{"compound": "Al₂Ga₂GeO₈", "space_group": "C2/m, #12", "system": "neutral Ge_Ga center, 26-atom cell, chemical potentials of the pure elements", "method": "PET-OMat-S (machine-learned potential)", "formation enthalpy [eV]": 2.2}
{"compound": "ordered Sn₀.₅Ge₀.₅Se(110) surface", "space_group": "Cmc2₁, #36", "system": "8.3-Å-thick slab", "method": "GGA-PBE", "IP [eV]": 4.6}
{"compound": "Au₂CuSn₃", "space_group": "P3̄m1, #164", "method": "RPBE", "remark": "doubtful: it includes the strain energy of another functional's geometry", "enthalpy of formation [eV per atom]": -0.1}
{"compound": "CoCu₂(110) surface", "space_group": "Fm3̄m, #225", "system": "3.9-Å-thick slab", "method": "GGA-PBEsol", "work function φ [eV]": 3.9}
{"compound": "quartz (silica)", "space_group": "P3₁21, #152", "system": "(0001)-oriented surface, 12.7-Å-thick slab", "method": "MACE-MPA-0 (machine-learned potential)", "γ_surf [J/m2]": 2.2, "experimental value": "SiO2 (quartz, P3121): mean surface energy 0.78 J/m² (powder)"}
{"compound": "Cs₂Pd₃S₄", "space_group": "Fmmm, #69", "method": "LDA", "remark": "doubtful: it includes the strain energy of another functional's geometry", "enthalpy of formation [eV per atom]": -0.9}
{"compound": "AuLaO₂", "space_group": "R3̄m, #166", "method": "MS2", "computed minimum direct band gap [eV]": 2.810}
{"compound": "BiSeTeTl", "space_group": "R3m, #160", "method": "SevenNet-l3i5 (machine-learned potential)", "average volume per atom [Å³ per atom]": 34}
{"compound": "Co2Cu", "space_group": "P2/m", "system": "(001) surface, 18.2 Å film", "method": "MEAM (force field)", "γ_surf [J/m2]": 1.5}
{"compound": "BiCa₆N₂Si", "space_group": "Fm3̄m, #225", "method": "r2SCAN+rVV10", "DOS within ~0.4 eV of E_F [states/eV per atom]": 0.510}
{"compound": "CuPt-ordered GaP₀.₅As₀.₅(112̄0) surface", "space_group": "R3m, #160", "system": "3.9-Å-thick slab", "method": "HSE06@PBE", "computed minimum direct band gap [eV]": 2.628, "experimental value": "GaP0.5As0.5 (alloy, F-43m): smallest direct gap 2.04 eV (polycrystal, 1e+17 carriers per cm³, 300 K, electroreflectance)"}
{"compound": "Co (cobalt)", "space_group": "Fm3̄m, #225", "system": "(001)-oriented surface, 3.5-Å-thick slab", "method": "RPBE", "remark": "doubtful: it includes the strain energy of another functional's geometry", "γ_surf [J/m2]": 3.2, "experimental value": "Co (Fm-3m): mean surface energy 1.95 J/m² (solid-vapour, near melting point)"}
{"compound": "W2GeSi3", "space_group": "Amm2", "system": "Bi substituting for Ge, 16.7% Bi", "method": "rev-vdW-DF2", "DOS within ~0.4 eV of E_F [states/eV per atom]": 0.185}
{"compound": "Mg₅O₆Zn(100) surface", "space_group": "C2/m, #12", "system": "19.0-Å-thick slab", "method": "GGA-PBEsol", "computed minimum direct band gap [eV]": 3.337}
{"compound": "GeSi15", "space_group": "Cm", "system": "In substituting for Si (site 3 of 15), 1 in 45", "method": "GGA-PBE", "remark": "doubtful: it includes the strain energy of another functional's geometry", "substitution energy [eV]": 0.9}
{"compound": "ordered Mg₀.₂Zn₀.₈O", "space_group": "R3m, #160", "system": "N_O center (site 4 of 5), N doping level: 20%", "method": "r²SCAN", "total spin moment m_s of the cell [μ_B]": 0.992, "maximum local spin moment [μ_B]": 0.659}
{"compound": "AlGa₆O₁₂Sc", "space_group": "P1, #1", "system": "neutral v_O center (site 11 of 12), 40-atom cell, chemical potentials of the pure elements", "method": "SevenNet-l3i5 (machine-learned potential)", "formation enthalpy [eV]": 4.5}
{"compound": "CN₂Ti₂V(101̄0) surface", "space_group": "P3̄m1, #164", "system": "10.4-Å-thick slab", "method": "vdW-DF-cx", "remark": "doubtful", "work function φ [eV]": 3.7}
{"compound": "Cd₂S₂SeZn(100) surface", "space_group": "Imm2, #44", "system": "6.1-Å-thick slab", "method": "GGA-PBEsol", "CBM depth below vacuum [eV]": 4.0}
{"compound": "Al₄Ni₃(001) surface", "space_group": "C2/m, #12", "system": "12.4-Å-thick slab", "method": "r²SCAN", "DOS within ~0.2 eV of E_F [states/eV per atom]": 0.499}
{"compound": "Ga4SeS3", "space_group": "P3m1", "system": "As substituting for S (site 2 of 3), 1 in 12", "method": "PBE+D3(BJ)", "computed largest eigenvalue gap in the neighborhood of the Fermi level [eV]": 0.715, "computed HOMO-LUMO gap [eV]": 0.000}
{"compound": "In2GaSb3Te9", "system": "sheet", "method": "GGA-PBEsol", "enthalpy of formation [eV per atom]": -0.1}
{"compound": "TaV4", "space_group": "C2/m", "system": "(110) surface, 8.1 Å film", "method": "GGA-PBE", "⟨d_NN⟩ [Å]": 2.443, "film thickness measured between the outermost atomic centers [Å]": 6.838, "shortest nearest-neighbor distance [Å]": 2.245}
{"compound": "SnGeSb2Te5", "space_group": "Cm", "system": "(010) surface, 12.4 Å film", "method": "r²SCAN", "remark": "doubtful: it includes the strain energy of another functional's geometry", "γ_surf [J/m2]": 0.2}